First-principles data

PBEsol (partly with r2SCAN force constants) + T-matrix and Boltzmann transport run on 4H-SiC (space group No. 186), Zn in an interstitial position, 4H, charge q = 0, n_def = 1 × 10²⁰ cm⁻³, isotropic average (remark: the same calculation in r2SCAN missed its lab check; from a small supercell, whose images affect the defect strongly) finished: κ_lat at room temperature with defect-induced IFC changes alone (defect mass set to zero) = 253 W/mK
PBEsol (partly with r2SCAN force constants) + T-matrix and Boltzmann transport run on monoclinic Ga2O3, substitutional Be on the Ga site, tetrahedral Ga position, defect charge +1, defect conc. 1E20/cm³, carrier–phonon scattering omitted, directional avg. (remark: the same calculation in r2SCAN missed its lab check on dopants that give free carriers) finished: κ_L (300 K, defect mass perturbation only) = 16.2 W/mK